[r2SCAN+U] iron titanium oxide FeTiO3 in Cc: density = 4.79 g/cm³, energy above competing phases = 25 meV/atom [experiment: FeTiO3 (ilmenite, R-3): density 4.7 g/cm³]